First-principles data

- stannite Ag2CoSnS4: PBEsol net spin moment 0.00 μ_B/atom
- Mg2CdZnSe4 (Cm): r²SCAN reciprocal of the direction-averaged inverse hole effective mass 0.548 mₑ, highest phonon frequency at q = 0 for the cell used in the calculation 298.7 cm-1, mixing energy relative to Cd3ZnSe4 and Mg3ZnSe4 in the Cm structure 2.365 meV/atom